| Crystal | Space group | System | Functional | Remark | Result | expt. |
|---|---|---|---|---|---|---|
| MoWSSe3 | P3m1 | +3% uniaxial strain along [0001] | GFN1-xTB (tight binding) | doubtful: it relaxed to a cell whose proportions differ from the given one's by over 8% | mean electron effective mass 0.93 m_e | - |
| K<sub>2</sub>Bi<sub>2</sub>Ni<sub>2</sub>O<sub>7</sub> (potassium bismuth nickel oxide) | P-3m1 | - | r2SCAN meta-GGA | - | largest spin moment on one atom 1.860 μB | - |
| TiTaC<sub>2</sub> (titanium tantalum carbide) | P4/mmm | - | PET-OMAD-S (machine-learned potential) | - | volume 10 Å³/atom | - |
| HfMoN<sub>2</sub> (hafnium molybdenum nitride) | P-6m2 | -1% biaxial strain in the (0001) plane | r2SCAN meta-GGA | - | lowest optical phonon at the zone centre (negative if imaginary) 104.6 cm⁻¹ | - |
| ZnBeSeTe | P3m1 | - | r2SCAN meta-GGA | - | bulk modulus 62 GPa | - |
| Co2Ni2GeSi3 | Pm | -0.5% biaxial strain in the (001) plane | DFT (PBE) | - | density of states within about 0.2 eV of the Fermi level 0.384 states/eV per atom; energy relative to the unstrained cell 0.631 meV/atom; mean in-plane stress, positive in tension -1.505 GPa | - |
| WNbSi<sub>4</sub> (tungsten niobium silicide) | Cmme | - | r2SCAN meta-GGA | - | formation energy -0.4 eV/atom | - |
| zinc telluride | P6<sub>2</sub>22 | - | DFT-LDA | - | theoretical band gap 0.9 eV | ZnTe (cubic, F-43m): band gap 2.2 eV (298 K) |
| wurtzite aluminum nitride | P6<sub>3</sub>mc | -2.4% biaxial strain in the (0001) plane | DFT-LDA | - | energy relative to the unstrained cell 19.32 meV/atom; mean in-plane stress, positive in tension -12.51 GPa | - |
| ordered Ge<sub>1.5</sub>Si<sub>1.5</sub>P<sub>4</sub> | Pm | - | DFT (PBEsol) | - | mean distance from the P site to its 3 nearest neighbours 2.300 Å | - |
| Pt<sub>4</sub>Ni<sub>4</sub>Pd<sub>3</sub>Si<sub>5</sub> (platinum nickel palladium silicide) | Pm | +1.5% shear strain between [010] and [001] | PET-OMat-S (machine-learned potential) | - | energy relative to the unstrained cell 0.637 meV/atom; shear stress 0.968 GPa | - |
| RuCoNi<sub>2</sub>Si<sub>8</sub> (ruthenium cobalt nickel silicide) | Cm | - | DFT (PBEsol) | - | lattice constant a 12.76 Å; lattice constant b 3.795 Å; lattice constant c 6.656 Å; density 5.248 g/cm³; mean distance to the nearest neighbour 2.314 Å; β of the conventional cell 99.71 ° | - |
| CSi3 | P3m1 | - | DFT (PBE) | - | bulk modulus 108 GPa | - |
| dicobalt germanide | Pnma | - | PET-OMat-S (machine-learned potential) | - | formation energy -0.2 eV/atom | - |
| ordered Sn<sub>0.125</sub>Ge<sub>0.125</sub>Si<sub>0.75</sub> | P-42m | at 2 GPa | DFT-LDA | - | volume 21 Å³/atom | - |
| SnGe<sub>2</sub>O<sub>6</sub> | C2 | +1% biaxial strain in the (010) plane | DFT (PBEsol) | doubtful | hole mass (harmonic mean over directions) 6.148 m_e | - |